{"formula": "InGaZnO4 (amorphous, quench rate = 270 K/ps)", "case": "Zn atom (neighbours O at 1.97, 2.01 and 2.01 Å; H at 1.80 Å; nearest metal Ga at 2.78 Å; 1.8 Å from the defect) at an O vacancy holding one H (charge +1; as H on metal; the missing O was bonded to 1 In, 1 Ga and 1 Zn; nearest metals Ga at 1.8 Å, Zn at 1.9 Å, In at 2.2 Å, Zn at 3.2 Å and Ga at 3.2 Å)", "xc": "LAK ΔSCF on r²SCAN geometries", "remark": "not checked against measurements; a learned potential made the glass; without the cell's charged background, about 0.2 eV higher per unit of positive charge", "core-electron binding energy shift ΔCEBE of Zn 2p from the Zn mean in the defect-free film [eV]": 0.47}